First-principles data

Q: What does r²SCAN+rVV10 give for hexagonal ReSe4V (P-6m2, No. 187) (on the lattice of WReSe4)?
A: The mean density of states in a window of roughly ±0.2 eV centred on EF is 0.518 states/eV per atom, the spin polarisation of the electronic states near the Fermi level is 22.33 % and the largest on-site spin moment is 0.928 Bohr magnetons.

Q: What does GGA-PBEsol give for tetragonal CaMnZn (P4/nmm, No. 129)?
A: The mean density of states in a window of roughly ±0.2 eV centred on EF is 0.764 states/eV per atom, the spin polarisation of the electronic states near the Fermi level is -46.84 % and the largest on-site spin moment is 3.077 Bohr magnetons.

Q: What does GGA-PBEsol give for Hf4ZrN5 (R-3m) (-1.5% biaxial strain in the (0001) plane, other dimensions held)?
A: The mean density of states in a window of roughly ±0.2 eV centred on EF is 0.306 states/eV per atom, the strain energy per atom is 11.12 meV/atom and the average in-plane stress (tensile positive) is -10.56 GPa.

Q: What does PBE+SOC give for rhombohedral Ge3SiSn6 (R3m, No. 160) (+0.8% biaxial strain in the (0001) plane)?
A: The mean density of states in a window of roughly ±0.2 eV centred on EF is 0.120 states/eV per atom.